Simulation summary

Q: What does LAK with a full core hole on r2SCAN geometries give for an O atom (neighbours Ga at 1.83 Å (which has 4 O), Zn at 1.88 Å (3 O), Zn at 1.90 Å (3 O); 3.28 Å from the defect) at an O vacancy (charge 0; the missing O was bonded to 1 In and 2 Zn; nearest metals In at 1.7 Å, Zn at 1.7 Å, Zn at 2.9 Å, Ga at 3.1 Å and Ga at 3.3 Å) in low-density amorphous structure of InGaZnO<sub>4</sub> at 5.24 grams per cubic centimetre (remark: such values missed their lab check; a learned potential made the glass)?
A: The E<sub>onset</sub>(with defect) − E<sub>onset</sub>(without defect) for the same atom's O K-edge absorption is 0.43 eV and the defect-induced shift of the same atom's O K-edge absorption centroid is 0.07 eV.